{"compound": "MoPtPdNi", "space_group": "P4mm", "system": "Ag substituting for Pt, 1 in 8", "method": "PBEsol", "lattice constant a [Å]": 2.715, "lattice constant c [Å]": 7.476, "mean distance from the doped site to its 12 nearest neighbours [Å]": 2.773, "change in volume per atom [%]": 0.262}
{"compound": "Y2Ir3GaSi4", "space_group": "P-4m2", "system": "substitutional cadmium on the gallium site, 1 in 4", "method": "r2SCAN", "lattice constant a [Å]": 4.108, "lattice constant c [Å]": 10.06, "mean distance from the doped site to its 4 nearest neighbours [Å]": 2.599, "change in volume per atom [%]": 0.837}